First-principles data

Within DFT-r2SCAN, the (1 -1 1) surface of Ni7PtSi8 in #2 (no spin) is found to have a surface energy σ of 1.70 J m-2.
Within DFT-r2SCAN, the (100) surface of ScNi4P3 in Pnma is found to have a surface energy σ of 1.46 J m-2.
Within r2SCAN+rVV10, the (130) surface of HgZn2Se3 in Imm2 is found to have a surface energy σ of 0.53 J m-2.
Within DFT-r2SCAN, the (1 1 0) surface of PrZn2Ga2 in #139 is found to have a surface energy σ of 1.33 J m-2.
The (1 3 1) surface of CaCu10Zn2 in #69 was studied in DFT-r2SCAN, where its surface energy σ equals 1.41 J m-2.
The (1 1 0) surface of Al2CS in #122 was studied in r2SCAN+rVV10, where its surface energy σ equals 1.79 J m-2.
Within r2SCAN+U, the (1 2 1) surface of Ba5Y8Mn4O21 in #87 (remark: may be polar) is found to have a surface energy σ of 1.13 J m-2.
The (1 1 -2) surface of PrPt8P2 in #12 was studied in DFT-r2SCAN, where its surface energy σ equals 1.51 J m-2.
The (1 1 0) surface of Mg2ZnSeS2 in #36 was studied in DFT-r2SCAN, where its surface energy σ equals 0.50 J m-2.
The (21-30) surface of Hf2RuAl3 in P63/mmc was studied in DFT-r2SCAN, where its surface energy σ equals 2.02 J m-2.
The (1 1 0) surface of RePd in #123 was studied in DFT-r2SCAN, where its surface energy σ equals 2.37 J m-2.
The (3 1 -2) surface of niobium(IV) bromide (NbBr4) in #12 was studied in r2SCAN+rVV10, where its surface energy σ equals 0.23 J m-2.
Within r2SCAN+rVV10, the (111) surface of Cs2S3 in Cmc21 is found to have a surface energy σ of 0.26 J m-2.
Within DFT-r2SCAN, the (1 1 0) surface of inverse spinel dizinc stannate in #74 is found to have a surface energy σ of 1.19 J m-2.
The (1 0 2) surface of Hf3Zr2Si4 in #14 was studied in DFT-r2SCAN, where its surface energy σ equals 2.05 J m-2.
Within r2SCAN+rVV10, the (1 0 -1) surface of dithallium tritelluride (Tl2Te3) in #15 is found to have a surface energy σ of 0.30 J m-2.
Within DFT-r2SCAN, the (3 0 1) surface of PrPd4Sb2 in #136 is found to have a surface energy σ of 1.15 J m-2.
Within DFT-r2SCAN, the (1 0 -1) surface of Mn2GaGe in #4 is found to have a surface energy σ of 1.12 J m-2.
Within r2SCAN+rVV10, the (1 1 5) surface of HfPd15Sn4 in #123 is found to have a surface energy σ of 1.72 J m-2.
The (0 0 1) surface of YSb3S6 in #11 was studied in r2SCAN+rVV10, where its surface energy σ equals 0.27 J m-2.
Within DFT-r2SCAN, the (31-3) surface of Ga3AlN4 in Cm is found to have a surface energy σ of 2.09 J m-2.
The (001) surface of ZnGeAsP in I212121 was studied in DFT-r2SCAN (remark: may be polar), where its surface energy σ equals 1.00 J m-2.
Within DFT-r2SCAN, the (1 1 0) surface of Sc2TiO5 in #36 is found to have a surface energy σ of 0.91 J m-2.
Within DFT-r2SCAN, the (010) surface of Sr2Zn3O5 in Immm is found to have a surface energy σ of 0.85 J m-2.
Within r2SCAN+rVV10, the (1 1 1) surface of LiRuIn2 in #225 is found to have a surface energy σ of 1.14 J m-2.
The (2 0 -1) surface of Zr4Al2S in #12 was studied in DFT-r2SCAN, where its surface energy σ equals 1.56 J m-2.
Within DFT-r2SCAN, the (10-12) surface of TmTaB4 in #191 is found to have a surface energy σ of 2.67 J m-2.
Within DFT-r2SCAN, the (10-14) surface of Li2SrMg2 in #166 is found to have a surface energy σ of 0.53 J m-2.
The (2 1 0) surface of In8Se in #139 was studied in r2SCAN+rVV10, where its surface energy σ equals 0.42 J m-2.
The (1 0 -1) surface of Zr6C5 in #12 was studied in DFT-r2SCAN, where its surface energy σ equals 1.83 J m-2.
Within DFT-r2SCAN, the (1 0 1) surface of Mo2Si in #140 is found to have a surface energy σ of 2.46 J m-2.
Within DFT-r2SCAN, the (20-21) surface of Ti2SiN in #194 is found to have a surface energy σ of 1.82 J m-2.